Calculated properties

Compound & Space group & Case & Method & Remark & Maximum zone-center phonon frequency (no LO-TO splitting) [1/cm] \\
\hline
InRuSc$_2$ & P4/mmm & 1 GPa & HSE03 & doubtful; without LO-TO splitting & 314 \\
AlPt$_4$Ti & Cmmm & (001) plane strained biaxially by +2% & r²SCAN & without LO-TO splitting & 364 \\
Be$_2$KBO$_3$F$_2$ & R32 & - & r²SCAN & without LO-TO splitting & 1313 \\
RuTa$_5$ & C2/m & uniaxially strained by +3% along [010], zero transverse strain & PET-OMat-S (machine-learned potential) & without LO-TO splitting & 185 \\
Ga$_2$In$_2$PAs$_3$ & P3m1 & +3.6% [0001] uniaxial strain & r²SCAN & without LO-TO splitting & 312 \\
δ-SnAu & - & +1% [11$\bar{2}$0] uniaxial strain & PET-OMat-S (machine-learned potential) & without LO-TO splitting & 154 \\
FeSrF$_6$ & R$\bar{3}$ & - & GGA-PBEsol & doubtful: it relaxed to a cell whose proportions differ from the given one's by over 8%; without LO-TO splitting & 583 \\
NbV & Fd$\bar{3}$m & with the lattice vectors of TaNb & MACE-MPA-0 (machine-learned potential) & without LO-TO splitting & 176 \\
Hf2PSe2 & R-3m & - & r2SCAN+D3(BJ) & without LO-TO splitting & 378 \\
Ag$_2$BeSiTe$_4$ & I$\bar{4}$ & - & PET-OMat-S (machine-learned potential) & without LO-TO splitting & 426 \\
Rh$_3$Pt & Pm$\bar{3}$m & - & LDA & without LO-TO splitting & 247 \\
scandium monosilicate (Sc$_2$SiO$_5$) & Cmc2$_1$ & - & GGA-PBEsol & without LO-TO splitting & 999 \\
SnPbSc$_2$O$_6$ & R3 & (0001) plane strained biaxially by +3% & SevenNet-l3i5 (machine-learned potential) & without LO-TO splitting & 589 \\
omega-titanium & - & -0.75% [0001] uniaxial strain & LDA & without LO-TO splitting & 222 \\
BaPtSn & P-6m2 & - & WC & without LO-TO splitting & 175 \\
RuPSe & P2$_1$/c & (001) plane strained biaxially by +2.25% & PET-OMat-S (machine-learned potential) & without LO-TO splitting & 352 \\
Sc6InGa2S3 & C2/m & - & GGA-PBEsol & without LO-TO splitting & 377 \\
GaAl3Bi4 & P-4m2 & - & GGA-PBEsol & without LO-TO splitting & 303 \\
Co$_2$TaMg & P4/mmm & (001) plane strained biaxially by +1.6% & r²SCAN & without LO-TO splitting & 300 \\
Pb$_3$GeSSe$_3$ & Cm & - & HSE & without LO-TO splitting & 200 \\
SnCaBaSb$_2$ & Cmc2$_1$ & with the lattice vectors of BaCaZnSb$_2$ & SevenNet-0 (machine-learned potential) & without LO-TO splitting & 158 \\
Sc$_2$PN & P4/mmm & - & rVV10 & without LO-TO splitting & 432 \\
Cu$_3$AgPt & R3m & with the lattice vectors of NiAgCu$_3$ & MACE-MPA-0 (machine-learned potential) & without LO-TO splitting & 272 \\
Ca$_2$Si$_3$O$_8$ & C2/m & - & SevenNet-0 (machine-learned potential) & without LO-TO splitting & 776 \\